Simulation summary

With r²SCAN+rVV10, we obtain for monoclinic ZrBaBr6 in C2/m a ΔE_hull of 53 meV/atom, an energy of cohesion of 4.03 eV atom⁻¹ and a theoretical density of 4.28 g/cm³. Calculations on rhombohedral Sn2AlPd4Ca in R-3m with DFT (r2SCAN) yield a Ca 3d projected DOS at the Fermi level (states/eV per Ca atom) of 0.34, a Pd 4d projected DOS at the Fermi level (states/eV per Pd atom) of 0.23, an Al 3p projected DOS at the Fermi level (states/eV per Al atom) of 0.20, a Sn 5s projected DOS at the Fermi level (states/eV per Sn atom) of 0.074 and a Sn 5p projected DOS at the Fermi level (states/eV per Sn atom) of 0.50. Calculations on tetragonal Ti2Tb2O5S2 in I4/mmm with DFT (r2SCAN) yield a first-neighbor distance r(Ti–O) of 1.80 Å, a first-neighbor distance r(Tb–O) of 2.44 Å and a first-neighbor distance r(Tb–S) of 2.81 Å. With DFT (r2SCAN), we obtain for Nb10Ge7 in P-31m a σ_abs/V for a small spherical nanoparticle in water at λ = 400–700 nm of 13 μm²/μm³ and a σ_abs/V for a small spherical nanoparticle in water at λ = 700–1350 nm of 4.6 μm²/μm³. With r²SCAN+U, we obtain for tetragonal FeNaF6 in P4_2nm an electron density-of-states effective mass of 9.3 m0, a CB effective density of states at 300 K of 7.1e+20 per cm³, an energy offset of the next same-spin conduction band of 0.00 eV, an energy separation to the opposite-spin conduction band minimum of 0.26 eV, a hole effective mass m_h* of 12 m0 and a m*_DOS,h of 5.8 m0. Calculations on tetragonal PtNiCaGe2 in I-4m2 with DFT (r2SCAN) yield a computed VBM–CBM gap of 0.00 eV. Calculations on triclinic C16H18Cl2N2O10Pd in P-1 with r²SCAN+rVV10 yield a nitrogen electric field gradient (V_zz) of -4.27 ×10²¹ V/m², a quadrupole asymmetry parameter for nitrogen of 0.03, an absolute value of eQV_zz/h at the nitrogen nucleus of 2.11 MHz, a frequency of the uppermost N NQR line of 1.60 MHz, a chlorine electric field gradient (V_zz) of 16.9 ×10²¹ V/m² and a quadrupole asymmetry parameter for chlorine of 0.39. With DFT (r2SCAN), we obtain for orthorhombic Cu4Hf3Si4 in Immm an average Bader charge of Hf of 1.58 e, an average Bader charge of Cu of -0.42 e and an average Bader charge of Si of -0.76 e. With DFT (r2SCAN), we obtain for triclinic Al2Fe3Ge3 in P-1 a first-neighbor distance r(Fe–Ge) of 2.32 Å and a first-neighbor distance r(Fe–Al) of 2.39 Å. Calculations on (O2)Zn2F6 in P2/c with r²SCAN+rVV10 yield a NN O–O separation of 1.15 Å and a first-neighbor distance r(Zn–F) of 1.86 Å. Calculations on Zn2In in P63/mmc with DFT (r2SCAN) yield a Drude plasma energy ħΩ_p of 7.55 eV, a root mean square (RMS) electron velocity on the Fermi surface of 11.2 ×10⁵ m/s, a ρ_0λ product of 10.5 ×10⁻¹⁶ Ω m², a minimum plasma frequency of 7.39 eV, a max. plasma freq. of 7.86 eV and a ρλ along the most favorable axis of 9.88 ×10⁻¹⁶ Ω m². With DFT (r2SCAN), we obtain for rhombohedral BaMgS2O8 in R-3 a hydrostatic pressure coefficient of the energy gap of 105 meV/GPa, a computed ∂E_g/∂(ln V) of -5.90 eV, a computed direct-gap volume deformation potential a_V of -5.47 eV and a K of 56.3 GPa. Calculations on orthorhombic Au3Ni2La in Imm2 with hybrid DFT (HSE06) yield a computed VBM–CBM gap of 0.00 eV. Calculations on orthorhombic GaCo2Ca in Pmma with DFT (r2SCAN) yield a local magnetic moment on Ca of -0.04 μB and a local magnetic moment on Ga of -0.03 μB. Calculations on hexagonal RhRu in P-6m2 with DFT (r2SCAN) yield a first-neighbor distance r(Ru–Rh) of 2.66 Å. With DFT (r2SCAN), we obtain for Y2ZnGa3 in Fmmm an average Bader charge of Y of 1.60 e, an average Bader charge of Zn of -0.59 e and an average Bader charge of Ga of -0.87 e. Calculations on monoclinic MnK3Cl6 in P2_1/c with r²SCAN+U+rVV10 yield a mean K Bader volume of 21.0 Å^3, a mean Mn Bader volume of 9.5 Å^3 and a mean Cl Bader volume of 33.3 Å^3. With r²SCAN+rVV10, we obtain for triclinic C19H24Cl2N2O9 in P1 an elastic tensor component C11 of 16.5 GPa, an elastic tensor component C12 of 12.7 GPa, an elastic tensor component C13 of 9.5 GPa, an elastic tensor component C22 of 21.3 GPa, an elastic tensor component C23 of 12.2 GPa and an elastic tensor component C33 of 24.6 GPa. With r²SCAN+U+rVV10 shifted to the HSE06 gap, we obtain for monoclinic MnN2H6Cl2 in C2/m a long-wavelength limit of the optical refractive index n_∞ of 1.68, an ion-clamped dielectric constant of 2.83, a RI at 589 nm of 1.70, an optical birefringence (λ → ∞) of 0.073, a 589 nm birefringence of 0.079 and an Abbe number of 46. Calculations on orthorhombic AgCrSe2O6 in Pna2_1 with r²SCAN+U yield a c-axis hole effective mass of 2.7 m0 and an effective hole mass parallel to b of 3.2 m0. Calculations on Sr2GeSbTe5 in Cmc21 with r²SCAN+rVV10 yield a maximum ρλ over the transport axes of 611 ×10⁻¹⁶ Ω m². With DFT (r2SCAN), we obtain for Ti3VIn2 in P-3m1 a Drude plasma energy ħΩ_p of 2.09 eV, a root mean square (RMS) electron velocity on the Fermi surface of 2.09 ×10⁵ m/s, a ρ_0λ product of 25.3 ×10⁻¹⁶ Ω m², a minimum plasma frequency of 1.88 eV, a max. plasma freq. of 2.46 eV and a ρλ along the most favorable axis of 19.0 ×10⁻¹⁶ Ω m². With hybrid DFT (HSE06), we obtain for orthorhombic MnKO4 in Pnma a computed smallest valence-to-conduction band separation at the same k-point of 3.35 eV and a computed SOC-corrected band gap of 3.32 eV. With r²SCAN+rVV10, we obtain for Tl(HF)2(AsF6)F2 in P21/c a first-neighbor distance r(H–F) of 0.96 Å, a first-neighbor distance r(As–F) of 1.71 Å and a first-neighbor distance r(Tl–F) of 2.11 Å. With r²SCAN+rVV10, we obtain for orthorhombic BiLa4As2 in Cmcm a mean atomic volume of 32.9 Å3/atom. Calculations on monoclinic V4Sc2O9 in P2/c with r²SCAN+U shifted to the HSE06 gap yield a computed absorption onset relative to the band gap of 0.04 eV, a photon energy at which the direct absorption coefficient reaches 10 μm⁻¹ of 2.69 eV, a 589 nm absorption coefficient due to k-conserving transitions of 0.00 per μm and an ideal solar cell efficiency for a 0.5 μm thick absorber with direct absorption only of 14.1 %. Calculations on LaRh2In in P4/mmm with DFT (r2SCAN) yield a real part of the dielectric function at 633 nm of -1.7 and an ε_2 at 633 nm of 17. Calculations on MoH2Br8 in C2/m with DFT (r2SCAN) yield a r²SCAN bandgap excluding SOC of 0.54 eV. Calculations on monoclinic GaNi8As2 in C2/m with DFT (r2SCAN) yield a σ_abs/V for a small spherical nanoparticle in water at λ = 400–700 nm of 20 μm²/μm³ and a σ_abs/V for a small spherical nanoparticle in water at λ = 700–1350 nm of 4.7 μm²/μm³. With DFT (r2SCAN), we obtain for tetragonal Cu2NaPSe4 in I-42m a sodium electric field gradient (V_zz) of 1.09 ×10²¹ V/m², a quadrupole asymmetry parameter for sodium of 0.00, an absolute value of eQV_zz/h at the sodium nucleus of 2.75 MHz, a frequency of the uppermost Na NQR line of 1.37 MHz, a copper electric field gradient (V_zz) of 1.15 ×10²¹ V/m² and a quadrupole asymmetry parameter for copper of 0.00. Calculations on rhombohedral Li6RbSbO6 in R-3m with DFT (r2SCAN) yield an O 2p electron count per atom (filled states) of 5.3 and an occupied O 2p band center relative to the valence band maximum of -1.61 eV. Calculations on orthorhombic Sn5Ga in Cmmm with DFT (r2SCAN) yield a reflectivity at 450 nm of 87 %, a reflectivity at 550 nm of 86 %, a reflectivity at 633 nm of 84 % and a reflectivity at 650 nm of 83 %.